Calculated properties

r2SCAN run on orthorhombic lithium indium disulfide finished: calculated VBM–CBM gap = 2.76 eV [experiment: band gap 3.56 eV (298 K)]
r2SCAN+rVV10 run on CaIrF6 [R-3] finished: calculated VBM–CBM gap = 0.46 eV